First-principles data

Task: estimate the r2SCAN+rVV10 result for SrScCuTe₃ (P2₁/m).
Answer: effective mass of electrons 0.54 m_0

Task: estimate the r2SCAN+D3(BJ) result for a 2D sheet of ordered PtS₁.₅Se₀.₅ (C2/m) (1L) (remark: doubtful).
Answer: effective mass of electrons 0.49 m_0

Task: estimate the r2SCAN+D3(BJ) result for a 2D sheet of WMoS₂Se₂ (Pmc2₁) (2 ML) (remark: doubtful).
Answer: effective mass of electrons 0.64 m_0

Task: estimate the PBEsol result for K₅AuP₂ (R3̄m).
Answer: effective mass of electrons 0.27 m_0

Q: What does r²SCAN give for Cd₂PbGeP₄ (I4̄)?
A: The effective mass of electrons is 0.04 m_0.

Task: estimate the r2SCAN+D3(BJ) result for ScIn₂AlN₄ (I4̄).
Answer: effective mass of electrons 0.33 m_0

Q: What does rVV10 give for MoSSe (R3m)?
A: The effective mass of electrons is 0.71 m_0.

Task: estimate the PBEsol result for Ba₂SrIn₂P₄ (C2/m).
Answer: effective mass of electrons 0.27 m_0

Task: estimate the LDA result for a sheet of Bi2Sb2STe5 (Cm) (1 layer).
Answer: effective mass of electrons 0.10 m_0

Task: estimate the r²SCAN result for Ga₇BIn₄P₈As₄ (Fmm2).
Answer: effective mass of electrons 0.15 m_0

Q: What does rSCAN give for Cs₂Na₄CuAgO₄ (Cmmm)?
A: The effective mass of electrons is 0.53 m_0.

Q: What does r²SCAN give for CsRbNa4Ag6P4 (P2/m)?
A: The effective mass of electrons is 0.29 m_0.

Q: What does r²SCAN give for FrNa₂P (Pmmn)?
A: The effective mass of electrons is 0.12 m_0.

Task: estimate the PBEsol result for FrAgS (Cmcm).
Answer: effective mass of electrons 0.33 m_0

Q: What does PBEsol give for LiMnCl₃ (R3̄) (remark: doubtful)?
A: The effective mass of electrons is 3.27 m_0.

Task: estimate the HSEsol result for a 2D sheet of WMoS₃Se (C2/m) (2 ML).
Answer: effective mass of electrons 0.41 m_0